Calculated properties

## an isolated pair of neutral F and Na atoms, lowest electronic state found, classical scattering by the repulsive part of the potential, by centre-of-mass energy
scalar-relativistic PBE0 results
remark: not checked against measurements
momentum-transfer cross section (at 100 eV): 1.88 Å²
momentum-transfer cross section (at 300 eV): 0.929 Å²
momentum-transfer cross section (at 1000 eV): 0.407 Å²
momentum-transfer cross section (at 3000 eV): 0.156 Å²

## an isolated pair of neutral F and Cr atoms, lowest electronic state found, classical scattering by the repulsive part of the potential, by centre-of-mass energy
scalar-relativistic MP2 results
remark: not checked against measurements
momentum-transfer cross section (at 100 eV): 2.17 Å²
momentum-transfer cross section (at 300 eV): 1.23 Å²
momentum-transfer cross section (at 1000 eV): 0.617 Å²